(La, Li) co-doped anatase TiO2 (2 La_Ti + 2 Li_i in 8 f.u.), most stable of the configurations tested, unstressed by HSE06 on r2SCAN+rVV10 geometries (remark: the same calculation in r2SCAN+rVV10 missed its lab check; the rutile cell is partly reconstructed; the anatase cell is partly reconstructed; these methods wrongly put other TiO2 phases below rutile) → energy relative to the rutile phase -169.7 meV per formula unit